DFT results

r2SCAN run on Ta2HfN [P4/nmm] finished: N NQCC (absolute value) = 1.14 MHz, N NQR frequency ν_NQR (highest line) = 0.854 MHz
r2SCAN run on Gd2O2Te [I4/mmm] finished: O NQCC (absolute value) = 0.414 MHz, O NQR frequency ν_NQR (highest line) = 0.124 MHz, zz component of the Te electric-field-gradient tensor in its principal axis system = -1.90 ×10²¹ V/m², electric field gradient asymmetry η at the tellurium nucleus = 0.03
r²SCAN+rVV10 run on InRhSrBa [R3m] finished: In NQCC (absolute value) = 334 MHz, In NQR frequency ν_NQR (highest line) = 55.7 MHz
r2SCAN run on ZnAg7Mg2Sb2 [Cmmm] finished: Zn NQCC (absolute value) = 2.25 MHz, Zn NQR frequency ν_NQR (highest line) = 0.656 MHz, zz component of the Sb electric-field-gradient tensor in its principal axis system = 20.1 ×10²¹ V/m², electric field gradient asymmetry η at the antimony nucleus = 0.35, Sb NQCC (absolute value) = 264 MHz, Sb NQR frequency ν_NQR (highest line) = 77.3 MHz